Computed values

| Formula | Case | Method | Remark | Result |
|---|---|---|---|---|
| the reaction TiI4* → TiI3* + I* on Si/Ti-terminated C54-TiSi2(131) (axes a < b < c) | - | RPBE//rev-vdW-DF2 | this method puts whole depositions too far uphill | reaction energy relative to isolated adsorbed species, without coadsorbate interactions -0.87 eV |
| Mo–N(CH3)2 bond cleavage in adsorbed Mo(N(CH3)2) on Mo(321), with both fragments staying adsorbed | - | RPBE//rev-vdW-DF2 | this method puts whole depositions too far uphill | reaction energy relative to isolated adsorbed species, without coadsorbate interactions -0.37 eV |
| Ga2O3 (amorphous) | reaction Ga-O + H2O → Ga-OH + H-O of one molecule with one Ga-O bond, one bond chosen for a low-lying TS, d(Ga–O) = 1.89 Å, ∠Ga–O–Ga = 103° and 118° from this bond, 5 O on the attacked Ga, 3 Ga on the leaving O | r²SCAN on r²SCAN+rVV10 geometries | the same calculation in r2SCAN+rVV10 missed its lab check on reaction energies; a learned potential made the glass; other bonds change too; the search is unsure in glasses with a metal | reaction energy relative to the gas-phase molecule and the pristine glass (negative = exothermic) -0.43 eV |
| a-HfO2 slab with 6.7 surface OH per nm² | reaction [C4H10O3P]H* + Hf(MeCp)2Me(OMe) → [C4H10O3P]Hf(MeCp)2(OMe)* + CH4 (Hf(MeCp)2Me(OMe) = methoxo(methyl)bis(methylcyclopentadienyl)hafnium) at a full inhibitor layer of butylphosphonic acid (bound by BuPO3H2 + OH* → PC4H10O3* + H2O; 3.3 per nm²), A = 1.19 nm² per cell | r²SCAN+rVV10 | not checked against measurements; one patch of a glass that a learned potential made; other bonds change too | ΔE_rxn (separated reactants → adsorbed products) -1.19 eV; overall reaction energy, separated reactants to separated products -2.00 eV |
| the reaction Cu(iPr-amd)* → Cu* + iPr-amd* on Cu(111) | iPr-amd: N,N'-diisopropylacetamidinate | optB88-vdW//rev-vdW-DF2 | this method puts whole depositions too far uphill | reaction energy relative to isolated adsorbed species, without coadsorbate interactions 0.20 eV |
| clean TiN(100) surface | reaction MoCl5 → MoCl4* + Cl* at a full inhibitor layer of pivalic acid (bound by tBuCOOH → C5H9O2* + ½ H2; 3.9 per nm²), less one molecule per cell,, A = 1.78 nm² per cell | r²SCAN+rVV10 | not checked against measurements; a product has no bond to the surface, and might desorb | ΔE_rxn (separated reactants → adsorbed products) -2.26 eV |
| the reaction Ir(cyclo[CCHCHCHCH])(cod)* → Ir(cod)* + cyclo[CCHCHCHCH]* on Ir(111) | cod: 1,5-cyclooctadiene | RPBE//rev-vdW-DF2 | this method puts whole depositions too far uphill | reaction energy relative to isolated adsorbed species, without coadsorbate interactions 0.31 eV |
| the reaction NH2N* → NHN* + H* on Rh(211) | - | rev-vdW-DF2 | not checked against measurements | reaction energy relative to isolated adsorbed species, without coadsorbate interactions -0.55 eV |